We ran SCAN on Cs2SnCl2At2 in I4/mmm (at 1 GPa) and found that its volume is 41 Å³/atom.

We ran HSE06 on ScRhGe in P-62m (+1.6% uniaxial strain along [11-20]) and found that its density of states within about 0.2 eV of the Fermi level is 0.257 states/eV per atom, its energy relative to the unstrained cell is 2.721 meV/atom and its uniaxial stress, positive in tension is 3.350 GPa.

We ran HSE12 on ordered Cs1.5Li0.5PdH2 in Amm2 and found that its calculated band gap is 0.9 eV.

When Sr2Zr2N5 in P4/mmm is calculated with LDA, the lowest optical phonon at the zone centre (negative if imaginary) is 66.41 cm⁻¹.